{"formula": "Cl-covered Si(001)-2×1", "case": "reaction GeH2(g) + Cl* → GeH2Cl* (insertion in a surface bond) at a surface Si atom, 2.36 nm² cell", "xc": "r²SCAN+rVV10", "remark": "not checked against measurements", "adsorption energy before reaction (negative if bound) [eV]": -0.47, "overall reaction energy, from the separated reactants to the product [eV]": -1.88}
{"formula": "dehydrated amorphous SiO2 with 1.4 free OH groups per nm² and strained, exposed Si atoms", "case": "reaction O-H* + Ru(tmm)(CO)3 → O-Ru(CO)3(tmm·H)* (Ru(tmm)(CO)3 = tricarbonyl(trimethylenemethane)ruthenium), supercell area 1.45 nm², p_gas = 10 Pa", "xc": "transition-state theory on ωB97M-V//r²SCAN+rVV10", "remark": "r2SCAN+rVV10 missed its lab check on sticking probabilities; a lower path may exist; one patch of a glass that a learned potential made; the saddle covers only part of the step; the saddle may be that of another motion; the slab has a lower form", "Arrhenius E_a of the reaction from the adsorbed state at 250 °C [eV]": 1.08, "log k (base 10, k in s⁻¹) for the surface reaction from the adsorbed state at 250 °C": 2.3, "log10 of the reverse rate constant in s⁻¹ at 250 °C": 0.8, "log10 of the gross forward rate per site in s⁻¹ at 250 °C, not corrected for the reverse reaction": -5.1}
{"formula": "clean rhodium (111) surface", "case": "reaction NMe2* + H* → HNMe2 (ligand's removal by adsorbed hydrogen; following HNMe2 → NMe2* + H*), 0.99 nm² slab cell", "xc": "transition-state theory on RPBE//r²SCAN+rVV10", "remark": "not checked against measurements; a higher saddle may lie on the way; its electronic state is in doubt; r2SCAN+rVV10's magnetism here may be an artefact; the products lie above the transition state", "log10 of the rate constant in s⁻¹ at 100 °C": 2.3, "log10 of the rate constant in s⁻¹ at 200 °C": 4.8, "log10 of the rate constant in s⁻¹ at 300 °C": 6.5, "log10 of the rate constant in s⁻¹ at 400 °C": 7.6}
{"formula": "HfO2/nitrided SiO2 on Si(001)", "case": "N atom (bonded to 1 Si at 1.73 Å and 3 Hf at 2.23 to 2.42 Å; 0.3 Å into the amorphous HfO2 from the SiO2/HfO2 interface nearest the channel's upper face) in a stack", "xc": "HSE", "remark": "one small model of the interface", "ground-state intrinsic atomic orbital (IAO) charge on the nitrogen atom [e]": -1.08}
{"formula": "pristine (101) facet of anatase TiO2", "case": "reaction Ti* + 2 BF3(g) → [2 B in Ti's place, with 2 F adsorbed]* + TiF4(g) at a top Ti atom (originally bonded to 5 O), lateral cell area of 1.55 nm²", "xc": "RPBE//r²SCAN+rVV10", "remark": "not checked against measurements", "energy of reaction for the conversion [eV]": -0.43}
{"formula": "low-density amorphous structure of InGaZnO4 at 4.75 grams per cubic centimetre", "case": "Ga atom (with a share of the trapped electrons; neighbours O at 1.80 and 1.93 Å; nearest metal In at 2.66 Å; 1.65 Å from the defect) at an O vacancy holding one H (charge -1; as H on metal; the missing O was bonded to 1 In and 2 Ga; nearest metals Ga at 1.6 Å, Ga at 1.8 Å, In at 2.3 Å, Zn at 3.2 Å and Zn at 3.2 Å)", "xc": "HSE06 ΔSCF on r²SCAN geometries", "remark": "not checked against measurements; a learned potential made the glass; metals trap two of the electrons, and in HSE06 such forms are almost never as stable as charge +1; without the cell's charged background, about 0.2 eV higher per unit of positive charge", "Ga 2p BE shift vs. mean Ga BE of the defect-free film [eV]": 0.00}
{"formula": "organosilicate glass (SiCOH) with one methyl group to three Si (modelled as Si30C10O55H30)", "case": "one HCl molecule", "xc": "r²SCAN+rVV10", "remark": "not checked against measurements; the glass is a bond-switching model; in some cells one of the path's saddles is unconfirmed, so the barrier may be too low, or the top is approximate, as no saddle converged, or what the saddle joins is unconfirmed, or a lower path may be missing", "median permeation activation energy E_P (5 cells, maximum along the most favorable pathway through the glass, measured from the free gas) [eV]": 0.40, "permeation activation energy E_P including zero-point energy (highest point of the easiest path across the glass, gas-phase reference, 5-cell median) [eV]": 0.46, "median E_a for diffusion (highest transition state on the easiest route through the glass vs. the most stable site, n = 5 cells) [eV]": 0.83, "ZPE-corrected diffusion barrier (highest point on the lowest-barrier path through the glass, relative to the most stable site, median of 5 cells) [eV]": 0.84}
{"formula": "O-deficient, Be-doped monoclinic ZrO2 (P21/c), 3.12% of cation sites holding Be and 1.56% of O sites empty for charge neutrality", "case": "epitaxially strained to the (001) plane of the polar phase at -2% biaxial strain, in its own lowest-energy orientation, single Zr31BeO63 SQS", "xc": "r²SCAN+rVV10", "remark": "not checked against measurements", "smallest pseudocubic lattice constant [Å]": 4.976, "middle pseudocubic lattice parameter [Å]": 5.164, "pseudocubic long-axis length [Å]": 5.351}
{"formula": "LuIr3B2", "sg": "P6/mmm", "case": "r2SCAN structure", "xc": "PBEsol + Boltzmann transport with a constant mean free path", "remark": "not checked against measurements", "three-axis average of the transverse orbital MR at a field-mean free path product of 100 T nm [%]": 2.0, "three-axis average of the transverse orbital MR at a field-mean free path product of 1000 T nm [%]": 47, "orbital LMR at B × MFP = 100 T nm (mean of three axes) [%]": 0.90, "orbital LMR at B × MFP = 1000 T nm (mean of three axes) [%]": 14}
{"formula": "cleavage of the AlF(NH2)–F bond in gas-phase AlF2(NH2)", "xc": "r²SCAN-D4//ωB97X-D3(BJ)", "remark": "not checked against measurements", "bond cleavage energy at 0 K [eV]": 6.63}
{"formula": "a-In–Ga–Zn–O with cation ratio In:Ga:Zn = 1:3:2", "case": "O atom (bonded to 2 Ga and 1 Zn at 1.84 to 1.96 Å), undefected host, quenched structure no. 1", "xc": "r²SCAN", "remark": "such values missed their lab check; a learned potential made the glass; the sign means little, as η is near 1", "electric quadrupole coupling constant C_Q of the O-17 nucleus [MHz]": -2.49, "quadrupolar asymmetry parameter η_Q": 0.90}
{"formula": "fluorinated bixbyite In2O3(111), F areal density 3.4 × 10¹⁴ cm⁻²", "case": "top In atom (originally bonded to 3 O and 3 F) carrying 1 acac (the surface has 1 F fewer), lateral cell area of 1.78 nm²", "xc": "r²SCAN+rVV10", "remark": "a state may be metastable", "atoms-in-molecules (AIM) Bader charge of In [e]": 2.01, "total ligand charge from Bader analysis [e]": -0.68, "displacement of the In atom away from the surface [Å]": 0.03, "shortest surface bond of the In atom [Å]": 2.09, "CN of In to the surface (remaining bonds, excluding ligands)": 5}
{"formula": "second transition state in the aqueous cleavage of the In-N bond of [In(OH)3-NH2]⁻ (a cluster model of InN in an alkali) by HF", "case": "3 further explicit waters, etchant at 1 mol/L, a path on which the metal first binds the new group; at this point: In-N breaks", "xc": "B3LYP-D4/C-PCM", "In–N distance to the leaving group [Å]": 3.190, "absolute value of the imaginary frequency [1/cm]": 107}
{"formula": "cubic rhodium aluminide", "sg": "Pm-3m", "case": "randomly located aluminum vacancy defects (V_Al), defect-to-lattice-site ratio 6.1:100, corresponding to 12% of the aluminum positions", "xc": "GGA-PBEsol", "electronic density of states at the Fermi energy, N(E_F) [states/(eV atom)]": 0.25}
{"formula": "reaction of [As(OH)3] with C4H6O6 in water to give [As(C4H4O6)(OH)] and 2 H2O", "case": "ligand, in any protonation state: L-tartrate", "xc": "ωB97M-V/SMD//B3LYP-D4 with 12 explicit outer waters", "remark": "not checked against measurements, and ωB97M-V/SMD's mean absolute error on binding constants is 1.8 log units; a structure keeps a stray imaginary mode", "log10 equilibrium constant (25 °C)": 1.9, "Δ_rG⦵(25 °C) [kJ mol⁻¹]": -10.9}
{"formula": "m-hafnium(IV) oxide", "case": "lutetium atom occupying a hafnium lattice site, μ_tot(q = +1) = 2 μB, μ_tot(q = 0) = 1 μB", "xc": "HSE", "remark": "the same atoms are lower as another defect; the host also self-traps holes; such energies were too low in their lab check", "vertical photoionization energy for hole emission from charge state +1 [eV]": 1.30}
{"formula": "inward diffusion of B at the Ta(110) surface", "case": "1.6 B atoms/nm², from its most stable site on the surface to that up to 2.15 Å deep", "xc": "rev-vdW-DF2", "remark": "not checked against measurements", "overall electronic energy barrier (w/o ZPVE) [eV]": 0.97, "zero-point energy correction to the barrier [eV]": -0.01, "kinetic prefactor (300 °C) [s⁻¹]": 5.9e+12}
{"formula": "monoclinic zirconium(IV) oxide", "case": "rhenium atom occupying a zirconium lattice site, μ_tot(q = 0) = 3 μB, μ_tot(q = -1) = 2 μB", "xc": "HISS", "remark": "such barriers missed their lab check, and real ones can be far lower", "height of the crossing point above the initial-state minimum in the configuration coordinate diagram, electron capture at q = 0 [eV]": 0.00, "Marcus-theory energy barrier to electron capture, initial charge 0 [eV]": 0.00}
{"formula": "reaction RhH(CO)2(g) → RhH(CO)(g) + CO(g)", "xc": "B2GP-PLYP-D3(BJ)//ωB97X-D3(BJ)", "remark": "not checked against measurements", "bond cleavage energy at 0 K [eV]": 1.71}
{"formula": "Si dangling bond backed by two O and one Si near the SiO2/Si(110) interface", "case": "1.4 Å into the amorphous SiO2 from interface 1, total charge 0, reaction: Si-H + HF → Si-F + H2", "xc": "r²SCAN+rVV10", "remark": "one path at one site in one model; not checked against measurements", "energy barrier from the initial state to the transition state [eV]": 1.45}
{"formula": "CCH2CH2CH(O)CHC* + O* → CCHCH2CH(O)CHC* + OH* on W(110)", "xc": "RPBE//rev-vdW-DF2", "E_a relative to separately adsorbed reactants [eV]": 1.52}
{"formula": "tetragonal Zr2PdH2", "sg": "I4/mmm", "case": "crystal structure from r2SCAN", "xc": "GGA-PBEsol", "mean Fermi velocity v_F [×10⁵ m/s]": 4.34}
{"formula": "process InCl2(OSiH3)(g) + e⁻ → InCl(OSiH3)(g) + Cl⁺(g) + 2e⁻", "xc": "CCSD(T)//ωB97X-D3(BJ)", "remark": "not checked against measurements", "thermochemical threshold E_th(0 K) [eV]": 16.59}
{"formula": "Si + Pb system (two neutral atoms in free space)", "case": "lowest state found, head-on (180° c.m. scattering), c.m. energies", "xc": "scalar-relativistic PBE0", "remark": "not checked against measurements; lacks spin-orbit coupling, which matters here", "distance of closest approach at 1 eV [Å]": 1.897, "distance of closest approach at 3 eV [Å]": 1.792, "distance of closest approach at 10 eV [Å]": 1.594, "distance of closest approach at 30 eV [Å]": 1.354, "distance of closest approach at 100 eV [Å]": 1.072}
{"formula": "wurtzite GaN doped with 16.7% B on the cation sites", "case": "(0001) thin film, in-plane biaxial strain +3%, one Ga40B8N48 quasirandom supercell, homogeneous ferroelectric switching along the path through the planar h-BN-like configuration", "xc": "LDA", "remark": "the same calculation in r2SCAN+rVV10 missed its lab check; real films switch at far lower fields", "forward intrinsic coercive field (maximum-slope estimate from the switching path) [MV/cm]": 37.4, "ideal coercive field from the steepest point of the switching energy profile, backward [MV/cm]": 37.5}
{"formula": "amorphous In-Zn oxide (In:Zn = 1:3)", "case": "O atom (bonded to 4 Zn; 3.63 Å from the defect) at interstitial H (charge -1; as a hydroxyl; nearest metals Zn at 2.4 Å, Zn at 2.4 Å, In at 2.5 Å, In at 2.6 Å and Zn at 3.4 Å)", "xc": "r²SCAN", "remark": "not checked against measurements; a learned potential made the glass; it may ionize in a larger cell; metals trap two of the electrons, and in HSE06 such forms are almost never as stable as charge +1; without the cell's charged background, about 0.2 eV higher per unit of positive charge; with the core hole its sign may differ", "O 1s binding energy shift in the initial-state approximation, relative to the O mean in the pristine film [eV]": 0.03, "initial-state ΔBE(O 1s) vs. the same atom without the defect [eV]": -0.20}
{"formula": "dipolar dissociation (DD) channel e⁻ + Mo(O)HCl → Cl⁻ + [Mo(O)H]⁺ + e⁻ (gas phase)", "xc": "B2GP-PLYP-D3(BJ)//ωB97X-D3(BJ)", "remark": "not checked against measurements", "thermochemical threshold E_th(0 K) [eV]": 9.00}
{"formula": "gas-phase reaction Ru(C6H6)(C4H6) → Ru(C6H6) + butadiene", "case": "C4H6: butadiene", "xc": "a collision-limit estimate on PBE0-D3(BJ)", "remark": "not checked against measurements", "upper bound on log10(k∞/s⁻¹) at 200 °C": -17.6, "upper bound on log10(k∞/s⁻¹) at 300 °C": -11.0, "upper bound on log10(k∞/s⁻¹) at 400 °C": -6.4}
{"formula": "one Bi atom on a free-standing pristine HfSe2 monolayer with the octahedral 1T structure", "case": "adatom at its adsorption site, supercell with 48 sheet atoms", "xc": "r²SCAN+rVV10", "remark": "the spin state depends on the k-mesh", "ε_HOMO relative to E_vac on the atom's side [eV]": -4.57, "lowest unoccupied molecular orbital (LUMO) energy with respect to the vacuum on the atom's side of the sheet [eV]": -4.43}
{"formula": "Mo(CH2CHCHCH2)* → Mo(CH2CHCCH2)* + H* on Mo(110)", "xc": "r²SCAN+rVV10//rev-vdW-DF2", "remark": "this method puts whole depositions too far uphill; a bond is so stretched that an adsorbate may be little more than its pieces", "reaction energy with each species adsorbed separately [eV]": -0.20}
{"formula": "Si0.5Ge0.5(100)-(2×1) with the dangling bond of every dimer atom saturated by one H", "case": "surface Si atom (bonded to H, Si and Ge, and to C of the adsorbate; level with the adsorbate-free surface's top heavy atom) beside reacted hexafluorobutadiene (inserted into a surface Ge-Si bond), coverage 0.82 × 10¹⁴ cm⁻²", "xc": "r²SCAN ΔSCF on r²SCAN+rVV10 geometries", "remark": "its lab check passed, but had no case like this; one random arrangement of the alloy; other products may be lower", "Si 2p3/2 binding energy (referenced to the vacuum level of the adsorbate-free surface, calibrated to one measured line) [eV]": 104.52, "Si 2p3/2 core-level shift with respect to the substrate line [eV]": 0.57, "Si 2p3/2 core-level shift excluding final-state screening, relative to the same line of the substrate [eV]": 0.10, "core-hole screening contribution to the Si 2p3/2 BE shift relative to the substrate signal [eV]": 0.47}
{"formula": "gas-phase ion-pair formation e⁻ + Ir(C5Me5)(CO)2 → Ir(CO)2⁻ + C5Me5⁺ + e⁻", "xc": "B2GP-PLYP-D3(BJ)//ωB97X-D3(BJ)", "remark": "not checked against measurements", "thermochemical threshold E_th(0 K) [eV]": 8.92}